* WReS2Se2 in P-6m2, at 2 GPa: optB88-vdW spin polarisation near the Fermi level -12.82 %, largest spin moment on one atom 0.317 μB
* Ni in I4/mmm: DFT-r2SCAN (remark: doubtful) spin polarisation near the Fermi level -72.03 %
* magnetite (Fe3O4), -0.8% isotropic strain within the (001) plane: DFT-PBE (remark: doubtful: the average over energy may be far from the value at the Fermi level itself, and can even change the other way) spin polarisation near the Fermi level -68.79 %
* CaRuO2S in P4/mmm: DFT-PBE (remark: doubtful) spin polarisation near the Fermi level 18.13 %, largest spin moment on one atom 0.316 μB
* Cu2RhCoAl4 in P4/mmm, #123: DFT-PBE spin polarisation near the Fermi level -17.03 %, largest spin moment on one atom 0.506 μB
* YBaCuFeO5 in P4mm, -1.5% biaxial strain in the (001) plane, other dimensions held: DFT-PBE (remark: doubtful) spin polarisation near the Fermi level -19.92 %, mean in-plane stress, positive in tension -6.293 GPa
* TiReFeRh in P4mm, #99: DFT (LDA) (remark: doubtful) spin polarisation near the Fermi level -3.57 %
* Heusler VMn2Al in Fm-3m, #225: DFT-PBE (remark: doubtful: the average over energy may be far from the value at the Fermi level itself, and can even change the other way) spin polarisation near the Fermi level -82.61 %